Simulation summary

one vanadium atom on free-standing graphene with a double vacancy whose 4 edge atoms are replaced by oxygen
functional: HSE06+rVV10 on r2SCAN+rVV10 geometries
remark: not checked against measurements; leaving the opening costs more
through-sheet diffusion barrier from where the atom lands: 0.03 eV
energy barrier for passing through the monolayer from its lowest-energy site: 0.47 eV

one cobalt atom on an unsupported 1H-WSe2 monolayer with a pair of selenium vacancies stacked directly above one another in the two faces
functional: rev-vdW-DF2 on r2SCAN+rVV10 geometries
remark: not checked against measurements
through-sheet diffusion barrier from where the atom lands: 1.29 eV

one Mo atom on free-standing graphene with a single C vacancy whose 3 rim atoms are replaced by N
functional: r2SCAN+rVV10
remark: not checked against measurements; leaving the opening costs more
through-sheet diffusion barrier from where the atom lands: 2.60 eV

single Mn atom on free-standing monolayer 1H-MoTe2 with one Te of the top layer substituted by O
functional: rev-vdW-DF2 on r2SCAN+rVV10 geometries
remark: not checked against measurements; assumes that the spin changes freely
activation energy for passing through the sheet from above, starting from the landing site: 1.01 eV
out-of-plane diffusion barrier across the sheet from the bottom side, from the landing site: 0.16 eV
energy barrier for passing through the monolayer from its lowest-energy site: 1.61 eV

isolated Cs atom on defective free-standing ML 1H-TaS2 (one V_S, upper S sublayer)
functional: r2SCAN+rVV10 on rev-vdW-DF2 geometries
remark: not checked against measurements; noisy, as this method makes the sheet falsely magnetic
activation energy for passing through the sheet from above, starting from the landing site: 8.80 eV
out-of-plane diffusion barrier across the sheet from the bottom side, from the landing site: 8.79 eV

one Cd atom on free-standing graphene with a single C vacancy whose 3 rim atoms are replaced by N
functional: rev-vdW-DF2 on r2SCAN+rVV10 geometries
remark: not checked against measurements
through-sheet diffusion barrier from where the atom lands: 4.67 eV

one W atom on free-standing monolayer 1H-WS2 with a vacancy of one W and all its six S neighbours
functional: r2SCAN+rVV10
remark: not checked against measurements; the empty opening is metastable; assumes that the spin changes freely; leaving the opening costs more
through-sheet diffusion barrier from where the atom lands: 0.43 eV

free-standing monolayer h-BN with a four-atom hole (one N and its three neighbours) whose 6 rim atoms are O-substituted, plus one adsorbed Sn atom
functional: RPBE on r2SCAN+rVV10 geometries
remark: not checked against measurements; assumes that the spin changes freely
through-sheet diffusion barrier from where the atom lands: 1.61 eV